First-principles data

Within DFT (r2SCAN), amorphous Hf53Al36Sr11 oxide (remark: a learned potential made the glass) is found to have a total dielectric constant (electronic + ionic) of 14.562.
Within DFT (r2SCAN), 29.9Al2O3·31.2TiO2·19.5MgO·19.5SiO2 glass (remark: a learned potential made the glass) is found to have a total dielectric constant (electronic + ionic) of 10.766.